{"compound": "Ge(100)/Ir₂Si interface", "method": "r2SCAN with HSE06 band edges", "barrier height Φ_Bn [eV]": 0.80, "barrier height Φ_Bp [eV]": -0.15}
{"compound": "Ta(110) in contact with LiCl(001)", "method": "r2SCAN+rVV10 with HSE06 band edges", "barrier height Φ_Bn [eV]": 3.41}
{"compound": "Co(0001) in contact with LiYF₄(101)", "method": "r2SCAN+rVV10 with HSE06 band edges", "barrier height Φ_Bn [eV]": 4.39}
{"compound": "4H-SiC/YO₁.₂₉N₀.₁₄ interface", "method": "r2SCAN with hybrid band edges", "remark": "a learned potential made the glass; this method failed a lab check: barrier for electrons", "band offset CBM(Y₁O₁.₂₉N₀.₁₄) − CBM(4H-SiC) [eV]": -0.22}
{"compound": "3C-SiC(100)/FeSn interface", "method": "r2SCAN with HSE06 band edges", "remark": "this method failed its lab check", "barrier height Φ_Bn [eV]": 0.39, "barrier height Φ_Bp [eV]": 1.83}
{"compound": "P63/mmc TaS2(0001) on R-3 MgPSe3(0001)", "method": "r2SCAN+rVV10 with HSE06 band edges", "remark": "this method failed a lab check: a barrier's change between two metals on one substrate", "barrier height Φ_Bn [eV]": 2.25, "barrier height Φ_Bp [eV]": 0.75}
{"compound": "AuPb3 on 3C-SiC(001)", "method": "r2SCAN with HSE06 band edges", "remark": "this method failed its lab check", "barrier height Φ_Bn [eV]": 0.49, "barrier height Φ_Bp [eV]": 1.73}
{"compound": "Cu₃Al(001) contact on AgBr(100)", "method": "r2SCAN+rVV10 with HSE06 band edges", "remark": "this method failed a lab check: a barrier's change between two metals on one substrate", "barrier height Φ_Bn [eV]": 1.19, "barrier height Φ_Bp [eV]": 0.76}
{"compound": "Si(110)/Er₃Si₅ interface, with Mg segregation", "method": "r2SCAN with HSE06 band edges", "remark": "this method failed its lab check; 4f levels left out", "barrier height Φ_Bn [eV]": 0.52, "barrier height Φ_Bp [eV]": 0.60}
{"compound": "In(101) in contact with β-gallia-type Al₂O₃(100)", "method": "r2SCAN+rVV10 with HSE06 band edges", "barrier height Φ_Bn [eV]": 2.39}
{"compound": "Re(0001) in contact with BaWO₄(001)", "method": "r2SCAN+rVV10 with HSE06 band edges", "barrier height Φ_Bn [eV]": 2.02}
{"compound": "Si(111)/MoSi₂ interface, with Ba segregation", "method": "r2SCAN with HSE06 band edges", "remark": "this method failed its lab check", "barrier height Φ_Bn [eV]": 0.36, "barrier height Φ_Bp [eV]": 0.76}